Calculated properties

## a 5-atom Mn cluster on monolayer h-BN, lowest flat-lying form
r2SCAN+rVV10 results
remark: the flat form may be barely stable, or a saddle; its magnetic state differs between methods
shortest Mn-Mn distance in the cluster: 2.63 Å
min. distance to a surface nitrogen atom: 2.98 Å
total Bader charge of the cluster: 0.17 e
μ_spin(cluster), Hirshfeld: 24.6 Bohr magnetons
adhesion energy of the cluster to the support, without cluster relaxation energy (positive = attractive): 0.81 eV

## 2-atom Mn cluster on the Cu(111) surface, lowest-energy flat-lying configuration
r2SCAN+rVV10 results
shortest Mn-Mn distance in the cluster: 2.84 Å
min. distance to a surface copper atom: 2.50 Å
total Bader charge of the cluster: 0.96 e
μ_spin(cluster), Hirshfeld: 0.0 Bohr magnetons
adhesion energy of the cluster to the support, without cluster relaxation energy (positive = attractive): 4.93 eV

## clean TiN(100) surface with an adsorbed Mn_4 cluster, energetically best mounded or standing shape
r2SCAN+rVV10 results
shortest Mn-Mn distance in the cluster: 2.53 Å
min. distance to a surface nitrogen atom: 1.94 Å
total Bader charge of the cluster: 0.43 e
μ_spin(cluster), Hirshfeld: 8.4 Bohr magnetons
adhesion energy of the cluster to the support, without cluster relaxation energy (positive = attractive): 5.68 eV

## 6-atom Mn cluster on the W(110) surface, energetically best mounded or standing shape
r2SCAN+rVV10 results
shortest Mn-Mn distance in the cluster: 2.50 Å
min. distance to a surface tungsten atom: 2.58 Å
total Bader charge of the cluster: 1.02 e
μ_spin(cluster), Hirshfeld: 1.4 Bohr magnetons
adhesion energy of the cluster to the support, without cluster relaxation energy (positive = attractive): 14.38 eV

## Mn_2 cluster on monolayer WSe2, energetically best mounded or standing shape
r2SCAN+rVV10 results
remark: the heaped form may be barely stable, or a saddle
shortest Mn-Mn distance in the cluster: 2.61 Å
min. distance to a surface selenium atom: 2.62 Å
total Bader charge of the cluster: 0.49 e
μ_spin(cluster), Hirshfeld: 9.5 Bohr magnetons
adhesion energy of the cluster to the support, without cluster relaxation energy (positive = attractive): 0.80 eV

## 4-atom Mn cluster on bare distorted cubic TaN(100), lowest-energy flat-lying configuration
GGA-PBEsol results
remark: a soft, vacancy-free slab, unlike the real crystal
shortest Mn-Mn distance in the cluster: 2.44 Å
min. distance to a surface nitrogen atom: 1.88 Å
total Bader charge of the cluster: 0.67 e
μ_spin(cluster), Hirshfeld: 0.2 Bohr magnetons
adhesion energy of the cluster to the support, without cluster relaxation energy (positive = attractive): 8.36 eV

## Mn_3/graphene, energetically best mounded or standing shape
r2SCAN+rVV10 results
shortest Mn-Mn distance in the cluster: 2.56 Å
min. distance to a surface carbon atom: 2.36 Å
total Bader charge of the cluster: 1.04 e
μ_spin(cluster), Hirshfeld: 3.8 Bohr magnetons
adhesion energy of the cluster to the support, without cluster relaxation energy (positive = attractive): 1.65 eV

## Mn_6 cluster adsorbed on the α-cristobalite SiO2(101) surface at a coverage of 4.9 single silanols/nm², lowest-energy flat-lying configuration
r2SCAN+rVV10 results
remark: may include a change of the surface itself; the flat form may be barely stable, or a saddle; the flat form isn't level
shortest Mn-Mn distance in the cluster: 2.59 Å
min. distance to a surface oxygen atom: 2.25 Å
total Bader charge of the cluster: 0.61 e
μ_spin(cluster), Hirshfeld: 0.2 Bohr magnetons
adhesion energy of the cluster to the support, without cluster relaxation energy (positive = attractive): 1.38 eV